We ran LAK on r2SCAN geometries on a Ga atom (bonded to 4 O; 2.65 Å from the defect) at an O vacancy holding one H (charge -1; as H on metal; the missing O was bonded to 3 Ga; nearest metals Ga at 1.6 Å, Ga at 1.6 Å, Ga at 2.1 Å, Ga at 3.3 Å and Ga at 3.4 Å) in Ga2O3 with an amorphous structure (remark: such values missed their lab check; a learned potential made the glass; metals trap two of the electrons, and in HSE06 such forms are almost never as stable as charge +1) and found that its ⁷¹Ga quadrupole coupling C_Q (eQV_zz/h) is -12.5 MHz. When a Ga atom (bonded to 5 O; 2.28 Å from the defect) at interstitial H (charge -1; as a hydroxyl; nearest metals Zn at 2.1 Å, Ga at 2.3 Å, Ga at 2.5 Å, In at 2.9 Å and In at 3.2 Å) in a-InGaZnO4 (cooling rate 270 K/ps) is calculated with LAK on r2SCAN geometries (remark: such values missed their lab check; a learned potential made the glass; metals trap two of the electrons, and in HSE06 such forms are almost never as stable as charge +1; includes a lasting rearrangement of the glass), the ⁷¹Ga quadrupole coupling C_Q (eQV_zz/h) is 19.2 MHz.